Simulation summary

HSE06 on r2SCAN geometries gives an In atom (bonded to 5 O; to 6 O without the defect; 2.26 Å from the defect) at an O vacancy holding one H (charge -1; as H on metal; the missing O was bonded to 2 In and 1 Ga; nearest metals In at 2.0 Å, In at 2.3 Å, Ga at 2.4 Å, Ga at 3.0 Å and Zn at 3.5 Å) in amorphous In-Ga-Zn oxide (In:Ga:Zn = 3:1:2) (remark: such values missed their lab check, which had only other elements; a learned potential made the glass; metals trap two of the electrons, and in HSE06 such forms are almost never as stable as charge +1) a ¹¹⁵In NMR quadrupolar coupling parameter C_Q of 337 MHz.
rev-vdW-DF2 predicts that solid Cu4(C3H5O2)3(O2CCF3) (C3H5O2 has SMILES CCC(=O)[O-]) (molecular crystal, space group P-1, 2 formula units per primitive cell, an ordered model of a disordered crystal) has a calculated density of 2.342 g cm⁻³.
scalar-relativistic r2SCAN gives the isolated neutral Si–Cl diatomic system (lowest electronic state found, positive if the Cl end is positive) a dipole at 1.5 Å internuclear separation of 2.38 D, a dipole at 1.6 Å internuclear separation of 1.95 D and a dipole at 1.8 Å internuclear separation of 0.92 D.
r2SCAN + a Boltzmann size-effect model gives LiPt [P-6m2] ((0001) top surface, current in that plane and perpendicular to [11-20], single crystal with fully diffuse surfaces) (remark: not checked against measurements; its bulk resistivity comes from a calculation that missed its lab check) an electrical resistivity as a 5 nm thin film at 295 K of 4.35 μΩ·cm, an electrical resistivity as a 10 nm thin film at 295 K of 3.95 μΩ·cm and an electrical resistivity as a 20 nm thin film at 295 K of 3.71 μΩ·cm.
r²SCAN gives HfO2, polar orthorhombic phase (Pca21) ((011) film at 0% biaxial strain, uniform polarization reversal through the tetragonal structure) (remark: the same calculation in r2SCAN+rVV10 missed its lab check; real films switch at far lower fields) an intrinsic coercive field from the maximum slope of the switching path, forward of 18.7 MV/cm and an intrinsic coercive field from the maximum slope of the switching path, backward of 18.7 MV/cm.
harmonic transition-state theory on rev-vdW-DF2 predicts that WO* dissociation to W* and O* on the Si-terminated (112) surface of tetragonal WSi2 (remark: this method missed its lab check on barriers; the surface itself rearranges; the saddle has no imaginary mode on a rigid slab; a much lower path may exist) has a log₁₀(k_−1/s⁻¹), reverse step, per site with θ = 1 for each reacting adsorbate, T = 300 °C of 6.6.
one-shot HSE06 on r2SCAN+rVV10 orbitals and geometries gives an unsupported (110) nanosheet comprising 8 cationic layers of m-ZrO2 (P21/c) (at +1.5% biaxial strain, bare) (remark: not checked against measurements; the k-mesh can miss a band edge) a bulk-referenced electron affinity (average of the two surfaces) of 1.49 eV.
transition-state theory on ωB97M-V//r2SCAN+rVV10 with a CCSD(T) cluster correction predicts that the reaction O-H* + SiMe3Cl → O-SiMe2Cl* + CH4 (first ligand exchange) on α-cristobalite SiO2(101) with 4.9 single silanols per nm² (1.63 nm² cell) (remark: r2SCAN+rVV10 missed its lab check on barriers; a lower path may exist; other bonds change too) has a log10 of the gas-surface reaction rate in s⁻¹ per free site at a reactant gas pressure of 1 Torr and 100 °C of -19.8, a log10 of the gas-surface reaction rate in s⁻¹ per free site at a reactant gas pressure of 1 Torr and 200 °C of -15.5, a log10 of the gas-surface reaction rate in s⁻¹ per free site at a reactant gas pressure of 1 Torr and 300 °C of -12.7, a log10 of the gas-surface reaction rate in s⁻¹ per free site at a reactant gas pressure of 1 Torr and 400 °C of -10.7, a log10 k_ads→TS (k in s⁻¹) at 100 °C of -14.7 and a log10 k_ads→TS (k in s⁻¹) at 200 °C of -9.1.
HSE06 on r2SCAN geometries predicts that an O atom (bonded to 2 In at 1.99 Å) in amorphous indium gallium zinc oxide with an atomic ratio of In:Ga:Zn = 2:1:1 (defect-free, quenched sample 5) (remark: such values missed their lab check; a learned potential made the glass) has a C_Q(¹⁷O) of 6.08 MHz.
ωB97M-V/SMD//B3LYP-D4 gives the aqueous cleavage of the Si-C bond of Si(OH)3-CH=CH2 (a cluster model of a low-k film, as made or after a plasma) by F⁻ (3 further explicit waters, etchant at 1 mol/L, associative path) (remark: this method missed its lab check) a Gibbs free energy barrier at 25 °C (largest rise from the reactants or any preceding minimum) of 141.2 kJ mol⁻¹, a lg(k/s⁻¹) per bond from Eyring theory at 25 °C and c(etchant) = 1 mol/L of -11.9 and a common logarithm of the per-bond second-order rate constant k_2 in L mol⁻¹ s⁻¹ (Eyring theory, 25 °C, infinite dilution) of -11.9.
DD-RSH-CAM gives interstitial Mo in wurtzite CdS (remark: a lower state may be missing; a further charge may be stable; this method missed its lab check) a most positive stable charge state of 3 e and a minimum stable charge q_min of 0.00 e.
r2SCAN+rVV10 gives one H2O molecule in fluorosilicate glass (SiOF) with 7% F (modelled as Si36F8O68) (at one cell's bottleneck, in a ring of 8 Si and 8 O atoms, centred 1.72 Å from the nearest atom of the undisturbed glass, closest contact H to F 1.91 Å, at the transition state) (remark: the glass is a bond-switching model) a harmonic vibrational frequency of the guest's 7th highest mode with the glass atoms frozen of 270 cm^-1 and a harmonic vibrational frequency of the guest's 8th highest mode with the glass atoms frozen of 220 cm^-1.
ωB97M-V//ωB97X-D3(BJ) predicts that the gas-phase dissociation GeMe(NH2)3⁺ → GeMe(NH2)2 + NH2⁺ (remark: not checked against measurements) has a dissociation energy D_0 of 6.48 eV.
harmonic transition-state theory on RPBE//rev-vdW-DF2 predicts that the reaction (Cp)* → cyclo[CCHCHCHCH]* + H* on Ni/Si-terminated NiSi(111) precovered with 13.0 Si per nm² (1.16 nm² cell) has a log10 k_fwd (s⁻¹) at 200 °C of 4.8, a log10 k_fwd (s⁻¹) at 300 °C of 6.6, a log10 k_fwd (s⁻¹) at 400 °C of 8.0 and a log₁₀(k_−1/s⁻¹), reverse step, per site with θ = 1 for each reacting adsorbate, T = 300 °C of 3.2.
PBEsol ΔSCF on r2SCAN+rVV10 geometries gives a surface Ge atom (bonded to H and 2 Ge, and to Al of the adsorbate; 0.2 Å above the adsorbate-free surface's top heavy atom) beside reacted AlEt3 (split into C4H10Al (on Ge) and C2H5 (on Si)) on Si0.5Ge0.5(100)-2×1 with 1 ML of H (one on every dimer atom) (coverage 0.82 per nm²) (remark: its lab check passed, but had no case like this; one random arrangement of the alloy; a 3p hole stands in for the 3d one; other products may be lower) a Ge 3d5/2 binding energy (referenced to the vacuum level of the adsorbate-free surface, calibrated to one measured line) of 33.56 eV and a Ge 3d5/2 core-level shift with respect to the substrate line of -0.13 eV.
scalar-relativistic r2SCAN predicts that the isolated neutral S–Se diatomic system (lowest electronic state found, relative to the separate atoms) (remark: not checked against measurements) has an E_int at R = 1.8 Å of -3.210 eV and an E_int at R = 2 Å of -4.252 eV.